Simulation summary

Calculations on a complex of Si substituting for As and a Ga vacancy in cubic GaAs (charge -2) with DFT-r2SCAN (remark: such values missed their lab check; one k-point can split like atoms by about 0.3 eV) yield an initial-state As 3d binding-energy shift from the perfect crystal (mean over 3 atoms 2.8 Å from the defect's centre) of -1.00 eV and an initial-state As 3d binding-energy shift from the perfect crystal (mean over 3 atoms 5.0 Å from the defect's centre) of -0.24 eV.